{"compound": "(10-1)-oriented triclinic C17H9Cl2NO3Pb surface", "space_group": "P-1, #2", "system": "top layer HCl (out of C2OH2Cl), then H (out of CH2), CH (out of CH2), C2OH (out of C2OH2Cl) and C, from the bulk band edges", "method": "hybrid DFT (HSE06)", "electron affinity [eV]": 4.32}
{"compound": "(102)-oriented orthorhombic CCa4N4 surface", "space_group": "Pnma, #62", "system": "top layer N (out of CaN2), then C (out of CaC), Ca (out of CaC), CaN, CaCN2, CaN (out of CaN2) and N, from the bulk band edges", "method": "DFT (r2SCAN)", "electron affinity [eV]": 1.61}
{"compound": "NiAs-type BaO", "space_group": "P63/mmc", "system": "(10-12) surface, ending in Ba over 2 O, from the bulk band edges", "method": "hybrid DFT (HSE06)", "electron affinity [eV]": 0.08, "measured": "BaO (Fm-3m): electron affinity 1.3 eV"}
{"compound": "(110)-oriented cubic F6O6Sb4Zn3 surface", "space_group": "I-43m, #217", "system": "top layer Sb, then O2F (out of O2F2) and ZnSb2O2, from the bulk band edges", "method": "DFT (r2SCAN)", "electron affinity [eV]": 2.84}
{"compound": "(101)-oriented tetragonal Ba3GeO5 surface", "space_group": "I4/mcm, #140", "system": "top layer a half-occupied layer of O, then O and Ba, from the bulk band edges", "method": "DFT (r2SCAN)", "electron affinity [eV]": 0.67}
{"compound": "(001)-oriented monoclinic Au2F8Zn surface", "space_group": "P2_1/c, #14", "system": "top layer F, then F and Au, from the bulk band edges", "method": "hybrid DFT (HSE06)", "electron affinity [eV]": 6.54}
{"compound": "(001)-oriented triclinic potassium plumbite surface", "space_group": "P-1, #2", "system": "top layer K, then Pb, from the bulk band edges", "method": "hybrid DFT (HSE06)", "electron affinity [eV]": 0.58}
{"compound": "(112)-oriented tetragonal ClCsF3Sb surface", "space_group": "I-42m, #121", "system": "top layer SbF2, then 2 F, from the bulk band edges", "method": "hybrid DFT (HSE06)", "electron affinity [eV]": 1.93}
{"compound": "(10-1)-oriented monoclinic CaCrLaO6W surface", "space_group": "Pc, #7", "system": "top layer a half-occupied layer of O, then 2 O, O, CaLaCrW, O and 2 O, from the bulk band edges", "method": "r2SCAN+U", "electron affinity [eV]": 3.10}
{"compound": "(110)-oriented orthorhombic O7Sc3W surface", "space_group": "C222_1, #20", "system": "top layer a half-occupied layer of O, then 2 O and 2 Sc, from the bulk band edges", "method": "r2SCAN+U", "electron affinity [eV]": 3.61}
{"compound": "KNaTeO3·3H2O", "space_group": "P31c", "system": "(11-20) surface, ending in H over O (out of O3H), H, O (out of OH) and H, from the bulk band edges", "method": "DFT (r2SCAN)", "electron affinity [eV]": 1.09}
{"compound": "Ca3C3Cl2", "space_group": "Cmcm", "system": "(010) surface, ending in half a plane of Cl over Cl, from the bulk band edges", "method": "DFT (r2SCAN)", "electron affinity [eV]": 3.25}
{"compound": "(10-10)-oriented hexagonal tungsten silicide surface", "system": "top layer 2 Si, then Si, from the bulk band edges", "method": "hybrid DFT (HSE06)", "electron affinity [eV]": 4.10}
{"compound": "(110)-oriented cubic ordered InAs0.25P0.75 surface", "space_group": "P-43m, #215", "system": "top layer In2AsP, then In2P2, from the bulk band edges", "method": "hybrid DFT (HSE06)", "electron affinity [eV]": 4.34}
{"compound": "(10-1)-oriented monoclinic AlCs3P2 surface", "space_group": "P2_1/c, #14", "system": "top layer Cs, then Cs and 2 Cs, from the bulk band edges", "method": "r2SCAN+rVV10", "electron affinity [eV]": 0.45}
{"compound": "K2VO2F3", "space_group": "Pnma", "system": "(100) surface, ending in 2 O over K, F, V and KF, from the bulk band edges", "method": "hybrid DFT (HSE06)", "electron affinity [eV]": 2.84}
{"compound": "Ga2GeS", "space_group": "I-42d", "system": "(101) surface, ending in half a plane of Ga over S, Ga and S, from the bulk band edges", "method": "DFT (r2SCAN)", "electron affinity [eV]": 3.80}
{"compound": "antarcticite (CaCl2·6H2O)", "system": "(0001) facet, top layer Cl, then 3 H, from the bulk band edges", "method": "hybrid DFT (HSE06)", "electron affinity [eV]": 2.72}
{"compound": "(10-11)-oriented rhombohedral BO3Rh surface", "space_group": "R-3c, #167", "system": "top layer a half-occupied layer of BO, then O, from the bulk band edges", "method": "hybrid DFT (HSE06)", "electron affinity [eV]": 4.04}
{"compound": "(11-20)-oriented rhombohedral Bi2NiO6Ti surface", "space_group": "R3, #146", "system": "top layer O, then a half-occupied layer of O and O, from the bulk band edges", "method": "hybrid DFT (HSE06)", "electron affinity [eV]": 2.91}
{"compound": "(01-15)-oriented rhombohedral Ru3Sb2Zr2 surface", "space_group": "R3m, #160", "system": "top layer Ru, then Zr and Ru, from the bulk band edges", "method": "DFT (r2SCAN)", "electron affinity [eV]": 3.09}
{"compound": "(110)-oriented orthorhombic N4WZn3 surface", "space_group": "Pmn2_1, #31", "system": "top layer Zn, then N and Zn, from the bulk band edges", "method": "DFT (r2SCAN)", "electron affinity [eV]": 2.65}
{"compound": "(21-30)-oriented 4H-zinc(II) sulfide surface", "system": "top layer a half-occupied layer of Zn2S2, then ZnS, from the bulk band edges", "method": "hybrid DFT (HSE06)", "electron affinity [eV]": 3.33, "measured": "ZnS (phase not stated): electron affinity 3.9 eV (300 K)"}
{"compound": "MgP2", "space_group": "P43212", "system": "(100) surface, ending in P over P and Mg, from the bulk band edges", "method": "DFT (r2SCAN)", "electron affinity [eV]": 3.52}
{"compound": "(0001)-oriented hexagonal Al2Ba5Er2O13Zr surface", "space_group": "P6_3/mmc, #194", "system": "top layer BaO, then Al, from the bulk band edges", "method": "hybrid DFT (HSE06)", "remark": "4f levels left out", "electron affinity [eV]": 1.96}
{"compound": "MgZnSe2", "space_group": "P-4m2", "system": "(100) surface, ending in ZnSe over MgSe, from the bulk band edges", "method": "hybrid DFT (HSE06)", "electron affinity [eV]": 3.86}
{"compound": "(100)-oriented tetragonal lead titanium oxide surface", "system": "top layer PbO, then TiO2, from the bulk band edges", "method": "hybrid DFT (HSE06)", "electron affinity [eV]": 1.90}
{"compound": "(101)-oriented zircon-type yttrium vanadate surface", "system": "top layer Y, then 2 O, from the bulk band edges", "method": "DFT (r2SCAN)", "electron affinity [eV]": 2.68}
{"compound": "(110)-oriented antifluorite dimagnesium germanide surface", "space_group": "Fm-3m, #225", "system": "top layer Mg2Ge, then Mg2Ge, from the bulk band edges", "method": "DFT (r2SCAN)", "electron affinity [eV]": 3.59}
{"compound": "(100)-oriented orthorhombic Ba3P4 surface", "space_group": "Fdd2, #43", "system": "top layer P, then P and Ba, from the bulk band edges", "method": "hybrid DFT (HSE06)", "electron affinity [eV]": 2.06}
{"compound": "(010)-oriented Tutton's salt Cs2Mn(SO4)2·6H2O surface", "system": "top layer O, then OH, from the bulk band edges", "method": "hybrid DFT (HSE06)", "electron affinity [eV]": 1.03}
{"compound": "(010)-oriented orthorhombic barium cuprate surface", "space_group": "Cmcm, #63", "system": "top layer Ba, then 2 O, from the bulk band edges", "method": "hybrid DFT (HSE06)", "electron affinity [eV]": 0.69}